Simulation summary

formula & symmetry & functional & result \\
\hline
Sr3La2Pt4Zn2 & P-3m1 & r2SCAN+rVV10 & spectral extent of optical hyperbolicity 0.00 eV; interband ε$_2$ averaged over 800–2500 nm 33 \\
monoclinic Ta$_8$NbMo$_2$ & C2/m, monoclinic & r2SCAN & incompressibility 210 GPa \\
orthorhombic La$_2$RuSi$_3$ & Fmmm, orthorhombic & r2SCAN & incompressibility 95 GPa \\
hexagonal ScMgAl & P6$_3$/mmc, hexagonal & r2SCAN & volume 20.5 Å³ per atom \\
monoclinic KZnPS$_4$ & P2$_1$/m, monoclinic & r2SCAN+rVV10 & energy separation ΔE to the next valence band 0.30 eV \\
monoclinic Sc$_3$Hf$_2$Zr & P2$_1$/m, monoclinic & r2SCAN & Hf–Hf nearest-neighbor distance 3.13 Å; nearest-neighbour Hf–Zr distance 3.14 Å; nearest-neighbour Sc–Hf distance 3.14 Å; nearest-neighbour Sc–Zr distance 3.15 Å \\
Li4CePu3S8 & R-3m & r2SCAN & effective mass of conduction electrons within the a–b plane 9.1 m_0 \\
trigonal MoNiP$_8$ & P$\bar{3}$1c, trigonal & r2SCAN & plasma frequency 1.36 eV; root-mean-square Fermi velocity 2.78 ×10⁵ m/s; ρ$_{0λ}$ product 83.7 ×10⁻¹⁶ Ω m²; plasma frequency along the direction where it is lowest 1.16 eV; max. plasma freq. 1.70 eV; ρλ along the most favorable axis 60.8 ×10⁻¹⁶ Ω m² \\
Sr6IrAu2 & Pnnm & r2SCAN & mean Sr Bader volume 31.8 Å3; mean Ir Bader volume 55.7 Å3; mean Au Bader volume 57.8 Å3 \\
orthorhombic Fe$_2$Co$_3$Al & Cmmm, orthorhombic & r2SCAN & CIE L* 79; colour parameter a* -2; CIELAB b* 1; colour coordinate C* (CIELAB) 2 \\
orthorhombic CaHfRu$_6$B$_4$ & Pmmm, orthorhombic & r2SCAN & N_3d(E$_F$) of Ca in states/(eV·Ca atom) 0.089; N_5d(E$_F$) of Hf in states/(eV·Hf atom) 0.33; N_4d(E$_F$) of Ru in states/(eV·Ru atom) 0.96; N_2p(E$_F$) of B in states/(eV·B atom) 0.12 \\
monoclinic CaFeO$_2$Br & C2/m, monoclinic & HSE06 & highest Fe on-site moment magnitude within atom-centered spheres 3.87 μ_B; highest O on-site moment magnitude within atom-centered spheres 0.11 μ_B \\